{"compound": "rhombohedral cesium potassium gold arsenide Cs3K2AuAs2", "space_group": "R-3m", "method": "N12", "calculated min. direct gap [eV]": 1.036}